DFT (r2SCAN) gives BaRu4Si4 (P42/n) a calculated band gap of 0.00 eV.
DFT (r2SCAN) predicts that Ga₅Sr₂Zn₃ (Ibam) has a calculated band gap of 0.00 eV.
DFT (r2SCAN) gives GeNi₂Ti (Fm3̄m) a calculated band gap of 0.00 eV.
hybrid DFT (HSE06) gives Ga3ZrCl7 (Cm) a calculated band gap of 3.11 eV.
hybrid DFT (HSE06) predicts that Sr8Co4Fe4O23 (Imm2) has a calculated band gap of 0.00 eV.
hybrid DFT (HSE06) predicts that Ge₂O₇ScTb (C2) (remark: 4f levels left out) has a calculated band gap of 5.87 eV.
hybrid DFT (HSE06) predicts that BiFO₂Sn (P2₁/m) has a calculated band gap of 2.61 eV.
hybrid DFT (HSE06) gives Ba₃CoO₉Ru₂ (P3̄m1) a calculated band gap of 2.03 eV.
DFT (r2SCAN) predicts that AuNpO₈Pb₂ (C2/m) has a calculated band gap of 0.00 eV.
hybrid DFT (HSE06) gives Ag₂IrO₆Sr₂ (C2/m) a calculated band gap of 1.39 eV.
hybrid DFT (HSE06) gives K2ZnHfO4 (I-4) a calculated band gap of 4.68 eV.
hybrid DFT (HSE06) gives Al₃NO₃ (Pnma) a calculated band gap of 5.89 eV.
hybrid DFT (HSE06) gives Rb4IBr3 (Cmmm) a calculated band gap of 5.02 eV.
DFT (r2SCAN) predicts that InIr₂La₃Mg₃ (P6̄2m) has a calculated band gap of 0.00 eV.
hybrid DFT (HSE06) gives C₁₂H₈CoN₄O₂ (P2₁/c) a calculated band gap of 2.97 eV.
hybrid DFT (HSE06) predicts that C₁₄H₁₅N₅O (P1̄) has a calculated band gap of 2.17 eV.